Crystal & Space group & System & Theory & Remark & Result \\
\hline
InGaZnO4 & P2/m & W on In's site next to interstitial O, Ga and Zn ordered in rows, charge +3, on the In site with 6 O at 2.17 to 2.23 Å and the O site with 1 Ga at 1.94 Å and 3 In at 2.21 to 2.23 Å, atom: O with 1 O at 1.44 Å and 1 W at 2.01 Å, part of the defect & DFT-r2SCAN & - & ground-state Bader charge of O -0.60 e \\
amorphous In-Zn oxide (In:Zn = 1:5) & - & Zn atom (bonded to 5 O; 2.81 Å from the defect) (the lower in coupling of 2 such) at interstitial H (charge +1; as a hydroxyl; nearest metals Zn at 2.4 Å, In at 2.8 Å, Zn at 2.8 Å, Zn at 2.8 Å and In at 2.9 Å) & LAK on r2SCAN geometries & such values missed their lab check; a learned potential made the glass; includes a lasting rearrangement of the glass & ⁶⁷Zn NQCC (C_Q) 7.6 MHz \\
gas-phase dissociative ionization e⁻ + Bi(vinyl)3 → Bi(vinyl)2⁺ + C2H3 + 2 e⁻ & - & - & B2GP-PLYP-D3(BJ)//ωB97X-D3(BJ) & not checked against measurements & thermodynamic energy threshold E_thr at 0 K 9.32 eV \\
the aqueous cleavage of the Si-N bond of Si(CH3)2(NH2)-NHSiH3 (a cluster model of SiCN) by OH⁻ & - & 3 further explicit waters, etchant at 1 mol/L, associative path & r2SCAN-D4/SMD//B3LYP-D4 & this method missed its lab check & Gibbs free energy of the reactant complex relative to the separated reactants at 25 °C 27.5 kJ mol⁻¹; first transition-state free energy referenced to the reactants at infinite separation (silicon–oxygen bond formation, 25 °C) 69.3 kJ mol⁻¹; free energy of the adduct intermediate relative to the isolated reactants at 25 °C 62.4 kJ mol⁻¹; ΔG(TS2, Si–N cleavage + H transfer) vs. separated reactants at 25 °C 74.4 kJ mol⁻¹; ΔG(separated reactants → product complex) at 25 °C -21.2 kJ mol⁻¹ \\
TiO2 anatase & - & (101) film at -2% biaxial strain, space group C2/m & DFT (LDA) & not checked against measurements & strain energy referenced to the fully relaxed, stress-free cell 24.5 meV per formula unit; avg. in-plane stress (tensile +, compressive −) -5.9 GPa \\
amorphous In-Ga-Zn-O (In:Ga:Zn = 4:2:3) & - & Zn atom (bonded to 4 O; 3.32 Å from the defect) at an O vacancy (charge 0; the missing O was bonded to 3 In and 1 Zn; nearest metals Zn at 1.8 Å, In at 2.1 Å, In at 2.6 Å, In at 2.7 Å and Ga at 3.1 Å) & DFT-r2SCAN & not checked against measurements; a learned potential made the glass; with the core hole its sign may differ & initial-state Zn 1s core-level binding energy shift relative to the Zn average in the defect-free film 0.01 eV; defect-induced initial-state shift in the Zn 1s binding energy of the same atom 0.12 eV \\
the gas-phase reaction MoOCl4 + SiH3OH → MoO(OSiH3)Cl3 + HCl & - & second reactant: a molecular model of a lone silanol, in its smallest model; surface modeled: silica & ωB97X-D3(BJ) & - & entropy of activation at 298 K and 1 bar (singlet pathway, from separated reactants) -167.8 J/(mol K); zero-point vibrational energy contribution to the enthalpy of activation from separated reactants along the singlet path -7.0 kJ mol⁻¹ \\
Na (single atom) / free-standing pristine 1L 1T-PtSe2 & - & - & r2SCAN+rVV10 & this method missed its lab check & adsorption energy at the most stable site, relative to the isolated atom (positive = bound) 1.71 eV; saddle-point energy for permeation relative to the free atom 2.43 eV; relative energy of the deepest site (zero: Na atom in its bulk) -0.58 eV; transition-state energy for passing through the sheet, relative to bulk Na 3.56 eV \\
In4Rb & I4/mmm, no. 139 & r2SCAN structure & r2SCAN + Boltzmann transport with a constant mean free path & not checked against measurements & orbital magnetoresistance with the field perpendicular to the current (three-axis average, field × mean free path = 100 T nm) 3.6 %; orbital magnetoresistance with the field perpendicular to the current (three-axis average, field × mean free path = 1000 T nm) 87 %; orbital contribution to the longitudinal magnetoresistance at Bλ = 100 T nm, averaged over x, y and z 1.3 %; orbital contribution to the longitudinal magnetoresistance at Bλ = 1000 T nm, averaged over x, y and z 19 % \\
SiGe (F-43m) at a substitutional B doping level of 2.2×10²⁰ cm⁻³ (Ge-site dopant fraction x = 0.926%) & - & ordered alloy, periodic array of neutral dopants, at the undoped r2SCAN lattice & DFT-r2SCAN & not checked against measurements & mean linear strain ε_lin if the fixed-cell constraint were released -0.159 %; dopant lattice expansion coefficient β = (Δa/a)/N -7.34 Å3; calculated bandgap shift caused solely by the dopants' lattice strain -0.007 eV \\
an O vacancy with added H near the interface of HfO2 on Si(001) & - & 0.3 Å into the amorphous HfO2 from interface 1, the upper (001) face of Si against HfO2 & TASK & one site in one model; one charge is only metastable; the passivant doesn't stay bonded at the defect; the defect moves or rebonds away from this site; includes a wider rearrangement of the stack; the same calculation in HSE06 missed its lab check & (+3/+2) charge transition level above the Si VBM 1.21 eV \\
one N atom replacing one O atom in amorphous In-Ga-Zn oxide (In:Ga:Zn atomic ratio 3:1:2) & - & charge +1, as N bonded to an O, with O bonded to Zn at 2.12 Å, Zn at 2.19 Å, In at 2.23 Å, and N bonded to Ga at 2.00 Å, In at 2.12 Å, In at 2.28 Å & DFT-r2SCAN & a learned potential made the glass & O–N distance 1.518 angstrom; ω_max of the defect (harmonic, host fixed) 780 1/cm; atoms-in-molecules (AIM) charge on that oxygen atom -0.88 e; atoms-in-molecules (AIM) charge on that nitrogen atom -0.91 e \\